First-principles data

| Crystal | Symmetry | Functional | Theoretical lowest direct energy gap at the G0W0 level including spin–orbit interaction [eV] | Smallest vertical gap minus band gap by single-shot GW including spin-orbit effects [eV] |
|---|---|---|---|---|
| InGa2AlO6 | Pna21 | G₀W₀@r²SCAN (with r²SCAN's spin-orbit coupling added) | 5.03 | 0.05 |